DFT results

a-InGaZnO (In:Ga:Zn = 1:3:2), O atom (bonded to 2 Ga and 1 Zn; 3.35 Å from the defect) at an O vacancy holding one H (charge +1; as H on metal; the missing O was bonded to 2 In and 1 Ga; nearest metals In at 1.9 Å, In at 2.1 Å, Ga at 2.8 Å, Zn at 3.3 Å and Ga at 3.4 Å); HSE06 on r²SCAN geometries (remark: such values missed their lab check; a learned potential made the glass); ¹⁷O quadrupolar coupling constant C_Q 5.37 MHz
a-InGaZnO (In:Ga:Zn = 3:2:1), Ga atom (bonded to 4 O; to 5 O without the defect; 2.38 Å from the defect) at an O vacancy with two H 2.1 and 4.1 Å away (charge +2; as one H on metal and a hydroxyl; the missing O was bonded to 1 In and 2 Ga; the metals nearest to the vacant site are Ga at 2.4 Å, In at 2.5 Å, Ga at 2.6 Å, In at 3.2 Å and In at 3.3 Å); HSE06 on r²SCAN geometries (remark: such values missed their lab check; a learned potential made the glass); C_Q (e²qQ/h) of ⁷¹Ga 21.8 MHz
a-InGaZnO (In:Ga:Zn = 1:4:1), Ga atom (bonded to 4 O; 3.18 Å from the defect) at an O vacancy (charge 0; the missing O was bonded to 1 In and 2 Ga; nearest metals In at 1.2 Å, Ga at 1.6 Å, Ga at 3.2 Å, Ga at 3.3 Å and Ga at 3.4 Å); r2SCAN (remark: such values missed their lab check; a learned potential made the glass; includes a lasting rearrangement of the glass); C_Q (e²qQ/h) of ⁷¹Ga -17.4 MHz; EFG asymmetry parameter η 0.65
reaction of HF with H3O⁺ in water that breaks the Si-O bond of Si(CH2CH2CF3)(CH3)2-OSiH3 (cluster model of a silylated oxide or low-k film), 1 M pre-complexed etchant, +3 explicit H2O, direct reaction, no adduct formed; ωB97M-V/C-PCM//B3LYP-D4 (remark: this method missed its lab check); Gibbs free energy of association of the separated reactants into the reactant complex at 25 °C 39.1 kJ mol⁻¹; free energy of activation for Si–F bond formation with Si–O bond cleavage and 3 hydrogen transfers at 25 °C, measured from the isolated reactants 85.7 kJ mol⁻¹; G_rel of the product complex (25 °C, reference: infinitely separated reactants) 15.4 kJ mol⁻¹
gas-phase dissociative ionization e⁻ + NiMe2(cod) → NiMe(cod)⁺ + CH3 + 2 e⁻, cod: 1,5-cyclooctadiene; PBE0-D3(BJ)//ωB97X-D3(BJ) (remark: not checked against measurements; a ground state's spin is unsure); thermochemical threshold at 0 K 8.03 eV
a-ZrO2/a-Al2O3 stack, O vacancy (charge +2; 4.1 Å into the amorphous ZrO2 from the interface; nearest its centre are O at 1.6 Å, O at 1.7 Å and Zr at 2.2 Å) in a stack; PBEsol on HSE06 geometries (remark: atoms' shifts narrowly missed their lab check; one small model of the interface; includes a wider rearrangement of the stack); initial-state O 1s BE with the defect minus that without it, for one atom 2.8 Å from the defect center 0.19 eV; initial-state O 1s BE with the defect minus that without it, for one atom 2.9 Å from the defect center 0.15 eV; initial-state O 1s BE with the defect minus that without it, for one atom 3.2 Å from the defect center 0.16 eV; initial-state O 1s core-electron binding energy shift (ΔCEBE) induced by the defect on one atom lying 3.4 Å from its centre, the lower in value of 2 classes at that radius 0.04 eV; initial-state ΔBE(O 1s) due to the defect (single atom, higher ΔBE of 2 site types 3.4 Å from defect center) 0.26 eV; initial-state Zr 3d core-electron binding energy shift (ΔCEBE) induced by the defect on one atom lying 3.6 Å from its centre, the lower in value of 2 classes at that radius 0.10 eV
fluorinated anatase TiO2(001), with 4.7 terminal F per nm², etch step HF(g) → F (on 1 Ti) + H (on 1 O), with the surface's Ti-F formed (HF splitting its H-F bond, starting over Ti and O), 1.28 nm² cell; ωB97M-V//r²SCAN+rVV10 (remark: not checked against measurements); binding energy of the reactant on the surface before reaction (negative if bound) -0.32 eV; energy of the product relative to the separated reactants -0.88 eV
non-polar orthorhombic (Pbcn) HfO2 with Al on 3.12% of the cation sites and V on 3.12% of the cation sites, stress-free, one quasi-random Hf30AlVO64 cell; r2SCAN (remark: not checked against measurements); energy referenced to the polar Pca21 structure -8.2 meV per formula unit
SiO2 on the polar faces of 4H-SiC, O atom (bonded to 3 Si at 1.80 to 1.90 Å; 2.6 Å from the defect's centre; 0.4 Å into the 4H-SiC from the interface at the C face (000-1) of 4H-SiC) at a Si vacancy (charge +1; spin moment 1 μB; 1.4 Å into the 4H-SiC from the interface at the C face (000-1) of 4H-SiC) in a stack; r²SCAN ΔSCF on HSE06 geometries (remark: atoms' shifts narrowly missed their lab check; one small model of the interface; the mean of any spin-split line; atoms move off their sites; includes this model's interface dipole); O 1s XPS peak shift toward higher binding energy from the average position inside the amorphous SiO2 before the defect is introduced 1.52 eV
baddeleyite-type hafnium dioxide, Ta–Zr complex (Ta(Hf)–Zr(Hf)), charge 0, spin 1/2, about C1 symmetry, nucleus: Hf with 7 O at 2.04 to 2.26 Å, 3.29 Å from the atom with the most spin; DD-PBE0 on HSE06 geometries (remark: hardly checked against measurements for such a metal; the isotropic part lacks core polarization); ¹⁷⁷Hf Fermi contact hyperfine interaction 7.33 MHz; dipolar ¹⁷⁷Hf hyperfine coupling constant T (A∥ = a_iso + 2T) 0.27 MHz
amorphous In-Zn oxide (In:Zn = 1:3), O atom (bonded to 4 Zn; 2.79 Å from the defect) at interstitial H (charge -1; as H on metal; nearest metals Zn at 1.6 Å, Zn at 1.7 Å, Zn at 2.0 Å, Zn at 2.6 Å and Zn at 3.4 Å); r2SCAN (remark: not checked against measurements; a learned potential made the glass; usually not the lowest form at this charge; without the cell's charged background, about 0.2 eV higher per unit of positive charge; with the core hole its sign may differ); initial-state O 1s binding energy relative to the average for oxygen in the defect-free film 0.25 eV; ΔE_B(O 1s, initial state) with respect to the same site in the defect-free cell 0.22 eV
reaction Al(N(CH3)3)* → Al* + N(CH3)3* on Al/Cu-terminated θ-CuAl2(101); RPBE//rev-vdW-DF2; activation barrier relative to the adsorbed reactant 0.61 eV
a-InGaZnO (In:Ga:Zn = 2:2:1), O atom (neighbours Ga at 1.95 Å (which has 5 O), Ga at 2.05 Å (5 O), In at 2.19 Å (5 O), In at 2.29 Å (6 O)), pristine, quenched model 7, 1 eV broadening, energies calibrated against the measured ZnO peak; LAK with a full core hole on r²SCAN geometries (remark: such values missed their lab check; a learned potential made the glass); oxygen K-edge XAS onset (0.25 Mb cross-section threshold) 532.16 eV; normalized first moment of the O K-edge XAS spectrum over 528–548 eV 538.64 eV; position of the 1st of 3 absorption peaks at the O K edge 534.7 eV; O K-edge photoabsorption peak location (no. 2 of 3) 537.9 eV; position of the 3rd of 3 oxygen K-edge X-ray absorption peaks 542.2 eV
a-InGaZnO (In:Ga:Zn = 2:3:1), O atom (neighbours Ga at 1.82 Å (which has 4 O), Ga at 1.91 Å (5 O), In at 2.17 Å (6 O)), pristine, quenched model 6, 1 eV broadening, energies calibrated against the measured ZnO peak; r²SCAN with a full core hole (remark: such values missed their lab check; a learned potential made the glass); oxygen K-edge XAS onset (0.25 Mb cross-section threshold) 532.56 eV; normalized first moment of the O K-edge XAS spectrum over 528–548 eV 538.92 eV; position of the 1st of 2 absorption peaks at the O K edge 533.9 eV; O K-edge photoabsorption peak location (no. 2 of 2) 539.2 eV
rutile GeO2 (space group P42/mnm), F on O's site next to N on O's site, charge 0, C2v symmetry, local vibrational mode: the highest of 2; r2SCAN (remark: may lie within the host's longitudinal optical band); mode kinetic energy fraction on the defect N 0.82; inclination to the c axis of the motion of the nitrogen atom in the defect 90 degrees
F-Ge(100) surface (2×1, 1 F on each dimer atom), etch step (*Ge)GeF3 + HCl(g) → *GeH + GeClF3(g) (HCl breaking the last Ge-Ge back bond; once the site has reacted with 2 F2), supercell cross-section 1.28 nm²; r²SCAN+rVV10 (remark: this method missed its lab check on barriers; other bonds change too); reaction barrier measured from the adsorbed initial state 1.59 eV; E(TS) − E(separated reactants) 1.18 eV